First-principles data

DFT (PBEsol) predicts that W4FeNiB4 (space group C2/m) has a shortest center-to-vertex distance in the Ni coordination polyhedron of 2.084 Å and a longest Ni bond length in the first coordination shell of 2.084 Å. WC predicts that AlTaO4 (space group Cmmm) has a directional harmonic mean hole mass ⟨1/mh*⟩⁻¹ of 1.619 mₑ.